harmonic transition-state theory on optB88-vdW//rev-vdW-DF2 run on reaction Rh(acac)(cod)* → Rh(cyclo[CH2CH2CHCHCH2CHCHCH])(acac)* + H* on Rh(111) precovered with 2.5 CH3 per nm², 1.57 nm² cell, acac: acetylacetonate, cod: 1,5-cyclooctadiene (remark: the same calculation in rev-vdW-DF2 missed its lab check on clean surfaces' barriers; the search may have missed a lower arrangement of the layer; any barrier to entering the layer is left out; may be too fast, as any rise to the separated fragments isn't counted) finished: common logarithm of the reaction probability per surface collision from the gas phase at 300 °C, layer blocking not included = 0.0
harmonic transition-state theory on rev-vdW-DF2 run on surface reaction Mo(N(CH₃)₂)4(ads) → Mo(CH₃NCH₂)(N(CH₃)₂)3(ads) + H(ads) on Mo(110) at a preadsorbed Si coverage of 11.4 nm⁻², slab cell with a surface area of 1.75 nm² (remark: this method missed its lab check on clean surfaces' barriers; may be too fast, as any rise to the separated fragments isn't counted) finished: log10 of the reactive sticking coefficient at 300 °C = 0.0
harmonic transition-state theory on RPBE//rev-vdW-DF2 run on reaction RuCp2* → Ru(Cp)* + (Cp)* on Ru(0001) precovered with 3.8 NH per nm², slab cell with a surface area of 1.59 nm² (remark: the saddle is mainly another motion than the bond's breaking; may be too fast, as any rise to the separated fragments isn't counted) finished: common logarithm of the reaction probability per surface collision from the gas phase at 300 °C, layer blocking not included = -25.8
harmonic transition-state theory on optB88-vdW//rev-vdW-DF2 run on the reaction N2H4* → NH2NH* + H* on Ir(111) precovered with 13.6 F per nm², 1.03 nm² cell (remark: the same calculation in rev-vdW-DF2 missed its lab check on clean surfaces' barriers; any barrier to entering the layer is left out) finished: common logarithm of the reaction probability per surface collision from the gas phase at 300 °C, layer blocking not included = 0.0